{"formula": "aqueous [CrO3(C2H4O2)] complex", "case": "tetrahedral, singlet, ligand bound by 1 carboxyl O, protonated at carboxyl O; ligand, in any protonation state: acetate", "xc": "B3LYP-D4/C-PCM with 12 explicit outer waters", "remark": "a species may have a lower form", "Cr–O(ligand carboxyl) bond distance (mean) [Å]": 1.891, "⟨r(Cr–O_oxo)⟩ [Å]": 1.592, "no. of H-bonds donated to outer H₂O": 0.00, "total number of HBs accepted from the outer solvating waters": 5}